First-principles data

Compound	Symmetry	Functional	Frequency of the softest zone-centre optic mode with a machine-learning interatomic potential (negative when imaginary) [cm^-1]	ω_max(Γ) (MLIP, no LO-TO splitting) [cm^-1]	MLIP-predicted frequency of the softest cell-doubling mode (negative for an unstable mode) [cm^-1]	Largest imaginary phonon frequency from a machine-learning potential (given as negative, 0 if none) [cm^-1]	Upper limit of the phonon spectrum predicted by an ML potential [cm^-1]	First moment of the normalised phonon DOS from a machine-learned potential [cm^-1]
ZnCdS2	P-4m2	a learned potential, harmonic, on a structure that the potential relaxed and DFT didn't	70	317	46	0	335	199